Crystal & System & Theory & Remark & Result \\
\hline
GaN(0001) with 0.75 ML Cl (three per four top-layer Ga atoms) & recoil ejection of GaCl from the surface, Ga at z$_{top}$ − 2.12 Å (z$_{top}$ = highest atom), GaCl kicked as one unit along the outward normal with its shared ligands, bonded to the surface via 3 Ga-N, 1 Ga-Cl and 1 Cl-Ga, A = 1.05 nm², T = 0 K, 8.724 eV recoil, single trajectory, fragment = kicked atoms + ligands that went with them − any that came off & r²SCAN molecular dynamics & may be off, as the trajectory didn't conserve energy well & kinetic energy of the departing fragment along the normal (at 201.44 fs) 0.21 eV; kinetic energy of the departing fragment along the normal (at 274.42 fs) 0.07 eV; kinetic energy of the departing fragment along the normal (at 395.12 fs) 0.26 eV; kinetic energy of the departing fragment along the normal (at 456.87 fs) 0.60 eV \\
reconstructed, unterminated monoclinic ZrO$_{2}$ (001) & recoil ejection of Zr from the surface, kick along the outward normal to the Zr atom, which has 5 Zr-O bonds to the surface and lies 0.92 Å below the highest atom, 1.07 nm² cell at 0 K, one trajectory after a recoil of 12.57 eV, the departing fragment being the kicked atoms with any ligands that hung on them, less any that have broken away & r²SCAN molecular dynamics & may be off, as the trajectory didn't conserve energy well & kinetic energy of the departing fragment along the normal (at 10.17 fs) 10.88 eV; kinetic energy of the departing fragment along the normal (at 22.06 fs) 8.28 eV; kinetic energy of the departing fragment along the normal (at 35.79 fs) 6.08 eV; kinetic energy of the departing fragment along the normal (at 48.92 fs) 4.96 eV; kinetic energy of the departing fragment along the normal (at 66.3 fs) 3.44 eV; kinetic energy of the departing fragment along the normal (at 86.32 fs) 2.23 eV \\
OH-terminated a-InGaZnO$_{4}$, reconstructed, with 3.4 Cl/nm² substituted for OH & recoil ejection of Zn from the surface, kick along the outward normal to the Zn atom, which has 3 Zn-O and 1 Zn-Cl bonds to the surface and lies 1.79 Å below the highest atom, 1.16 nm² cell at 0 K, one trajectory after a recoil of 14.59 eV, the departing fragment being the kicked atoms with any ligands that hung on them, less any that have broken away & r²SCAN molecular dynamics & a learned potential made the glass & kinetic energy of the departing fragment along the normal (at 66.41 fs) 4.88 eV; kinetic energy of the departing fragment along the normal (at 81.41 fs) 3.88 eV; kinetic energy of the departing fragment along the normal (at 96.41 fs) 3.12 eV; kinetic energy of the departing fragment along the normal (at 114.41 fs) 2.18 eV; kinetic energy of the departing fragment along the normal (at 135.41 fs) 1.32 eV; kinetic energy of the departing fragment along the normal (at 165.41 fs) 0.88 eV \\
surface obtained by adding 4.8 H atoms per nm² to bare Mo(110) & recoil ejection of MoH from the surface, MoH incl. shared ligands, outward surface-normal recoil of 7.958 eV (one trajectory), 10 Mo-Mo, 1 Mo-H, 2 H-Mo surface bonds, Mo 1.10 Å below the top atom, 0.84 nm² cell, 0 K, fragment: kicked atoms plus attached ligands, detached ones removed & r²SCAN molecular dynamics & - & kinetic energy of the departing fragment along the normal (at 150.39 fs) 0.65 eV; kinetic energy of the departing fragment along the normal (at 198.79 fs) 0.40 eV \\